Computed values

r²SCAN run on N_O point defect close to the interface of amorphous SiO2 on amorphous InGaZnO4, 6.5 Å from interface 1 in a-InGaZnO4, coordinated by 1 Ga, 1 In and 1 Zn (remark: one site in one model; includes a wider rearrangement of the stack; not converged with the cell's size; an unsure charge correction; its depth differs with its charge; the same calculation in HSE06 missed its lab check) finished: effective correlation energy U for defect charge q = +2 = 0.41 eV
PBEsol on r2SCAN geometries run on WSi2 (tungsten disilicide) [#139], Be in solid solution, chemical potentials bounded by the elemental phases or spontaneous vacancy formation, competing compounds not considered (remark: the same calculation in r2SCAN missed its lab check; may not be converged with the cell's size; this route is in doubt) finished: equilibrium activation energy for diffusion by the Si vacancy mechanism, relative to its most stable site (W-rich limit) = 2.68 eV, equilibrium Ea for Si-vacancy-assisted diffusion from the ground-state site, Si-rich = 3.35 eV
rev-vdW-DF2 run on clean Ir(111), ordered monolayer of the phosphonic acid C6H7O3P (R-PO(OH)2 → RPO3* + H2, R = phenyl), 4.49 molecules per square nanometre, with 2 in the computational cell (remark: this kind of calculation missed its lab check; such changes were mostly too negative) finished: work function change upon coating = -2.03 eV
HSE run on β-gallium oxide, mercury-for-gallium substitution (Hg_Ga), charge 0, spin 1/2, on the Ga site with 6 O at a mean 2.00 Å, about C1 symmetry, nucleus: Ga with 4 O at 1.83 to 1.85 Å, 3.32 Å from the atom with the most spin finished: nuclear quadrupole coupling constant (NQCC) of gallium-69 = 14.0 MHz, asymmetry parameter of the electric-field-gradient (EFG) tensor = 0.51, local spin population from Voronoi analysis = 0.000 electrons, s-orbital spin population in the atom's PAW sphere = -0.002 electrons, net p-electron spin within the atom's projector augmented-wave sphere = -0.001 electrons, Nd↑ − Nd↓ in the atom's PAW sphere = 0.002 electrons
ωB97M-V//r2SCAN+rVV10 run on adsorbate-free InAs(110), reaction Ga(C2H5)3(g) → Ga(C2H5)2* + C2H5* (dissociative adsorption; Ga(C2H5)2 goes to the As atom and C2H5 to the In atom) at two bonded surface atoms (bare In and bare As), 1.57 nm² simulation cell (remark: r2SCAN+rVV10 missed its lab check on barriers; a higher saddle may lie on the way; a lower path may exist) finished: forward reaction barrier from the adsorbed state = 0.48 eV, ETS − E(separated reactants) = -0.88 eV, reverse barrier = 0.60 eV, maximum uphill energy along the reaction pathway, from any state to any later one = 0.48 eV
ωB97X-D3(BJ) run on ligand-exchange channel of the gas-phase IrCl3 + SiH3N(CH3)2 reaction leading to Ir(N(CH3)2)Cl2 + SiH3Cl finished: ΔS‡ for the triplet channel referenced to the isolated reactants (T = 298 K, p = 1 bar) = -201.2 J/(mol K), ΔZPVE from separated reactants to the transition state on the triplet PES = 6.0 kJ/mol
HSE run on silicon-I, boron-silicon pair (B_Si–Si_i), N↑ − N↓ equivalent to 1 μB at q = 0 and 0 μB at q = -1 (remark: one charge is never the lowest (negative U); such values missed their lab check) finished: energy released on relaxing charge state 0 from the equilibrium geometry of charge state -1 to its own = 0.25 eV, Huang–Rhys factor for lattice relaxation after the charge-state change -1 → 0, evaluated in charge state 0 = 12, effective harmonic phonon energy of the q = 0 potential energy curve in the 0/-1 configuration coordinate diagram = 22 meV, energy released on relaxing charge state -1 from the equilibrium geometry of charge state 0 to its own = 0.24 eV, Huang–Rhys factor for lattice relaxation after the charge-state change 0 → -1, evaluated in charge state -1 = 11, effective harmonic phonon energy of the q = -1 potential energy curve in the 0/-1 configuration coordinate diagram = 21 meV
LAK on r2SCAN geometries run on amorphous In2O3, In atom (bonded to 6 O at 2.12 to 2.23 Å) (the lower in coupling of 2 such), defect-free, quenched sample 6 (remark: such values missed their lab check, which had only other elements; a learned potential made the glass; the sign means little, as η is near 1) finished: ¹¹⁵In NQCC (C_Q) = -120 MHz
r²SCAN run on cubic rocksalt (B1) GaN with zinc and tungsten substituting 12.5% and 4.17% of the cations, respectively, fully relaxed, single Ga40Zn6W2N48 SQS (remark: the same calculation in r2SCAN+rVV10 missed its lab check) finished: relative energy (wurtzite phase = 0) = 788.8 meV per formula unit
r2SCAN+rVV10//rev-vdW-DF2 run on CH3CH2I* → CH2CH2I* + H* on Rh(111) precovered with 3.0 PF3/nm², periodic surface cell of 1.01 square nanometres (remark: the same calculation in rev-vdW-DF2 missed its lab check on clean surfaces' barriers; the slab's lower magnetic state isn't used; further bonds break past the saddle) finished: barrier height from the adsorbed reactant to the transition state = 0.84 eV, ΔEa,app (covered − clean), with gas-phase reference states = 0.55 eV
optB88-vdW//rev-vdW-DF2 run on reaction Ni(CH2CHCH2)(Cp)* → Ni(CH2CHCH)(Cp)* + H* on Ni-terminated δ-Ni2Si(100) (axes b < a < c) precovered with 22.9 Ni per nm², periodic surface cell of 1.05 square nanometres (remark: the same calculation in rev-vdW-DF2 missed its lab check on clean surfaces' barriers; the barrier may be too high, as the path starts above the reactants' lowest state; the program warned about an electronic state; it binds differently on the clean surface) finished: ΔEa,app (covered − clean), with gas-phase reference states = -0.74 eV
r2SCAN+rVV10 run on β-Si3N4(0001) with 6.0 OH and 6.0 NH per nm², after adsorbing 0.7 HF per nm², in-plane supercell area: 1.50 nm2 (remark: from a provisional projection; the starting surface has a lower form) finished: ⟨ICOHP⟩ of intact Si–N back bonds, before modification, surface Si sites taking up 1 added F = -8.18 eV, mean ICOHP of remaining silicon–nitrogen back bonds after the modification at surface Si attached to 1 added F = -8.38 eV
RPBE ΔSCF on r2SCAN+rVV10 geometries run on clean Ta(110), surface Ta atom (bonded to 10 Ta, and to N of the adsorbate; level with the adsorbate-free surface's top heavy atom; one of 2 alike) beside the adsorbed product of the step NH3 → NH2* + H* (NH3 dissociates at a bond to H), θ = 0.81 nm⁻² (remark: the product may have lower forms) finished: Ta 4f7/2 binding energy (referenced to the Fermi level, calibrated to one measured line) = 22.04 eV, ΔBE(Ta 4f7/2) vs. the substrate peak = 0.48 eV
HSE06+D3(BJ) run on a regular Hf-O bond near the interface of amorphous HfO2 on monolayer WS2, 2.2 Å into the amorphous HfO2 from interface 1, total charge 0, reaction: Hf-O + HF → Hf-F + H-O (remark: one path at one site in one model; the start was held apart, and is no minimum; not checked against measurements) finished: energy change from the isolated neutral site and gaseous HF to the initial state = 0.26 eV
r2SCAN+rVV10 run on C₃≡Si• centre near the nitrided SiO2/4H-SiC interfaces on the polar faces, 0.7 Å into the 4H-SiC from interface 1, the Si face, (0001), of 4H-SiC against nitrided SiO2, total charge 0, reaction: Si-F + H2O → Si-OH + HF (remark: one path at one site in one model; an end point may not be fully relaxed; not checked against measurements) finished: energy at the top of the reaction barrier, taking the isolated uncharged passivated site plus H2O in vacuum as zero = 1.28 eV, relative energy of the final state (zero = neutral passivated site alone + H2O gas) = -0.20 eV
r2SCAN-D4/SMD//B3LYP-D4 run on Si-O hydrolysis aided by F⁻ (aqueous, SiO2 modeled as the cluster Si(OSiH3)3-OH), microsolvated by 3 extra waters, 1 mol/L etchant, associative route (remark: this method missed its lab check; the change with temperature is unreliable) finished: base-10 logarithm of the per-bond Eyring rate in s⁻¹ at 80 °C and an etchant concentration of 1 mol L⁻¹ = 2.3